HSE06 on r2SCAN geometries gives an O atom (bonded to 1 In, 1 Ga and 1 Zn; 3.74 Å from the defect) at an O vacancy holding one H (charge -1; as H on metal; the missing O was bonded to 2 In and 1 Ga; nearest metals Ga at 2.1 Å, Ga at 2.3 Å, In at 2.6 Å, In at 2.8 Å and In at 3.5 Å) in amorphous InGaZnO4 (remark: such values missed their lab check; a learned potential made the glass; it may ionize in a larger cell; metals trap two of the electrons, and in HSE06 such forms are almost never as stable as charge +1) a ¹⁷O quadrupole coupling constant (C_Q) of 4.80 MHz.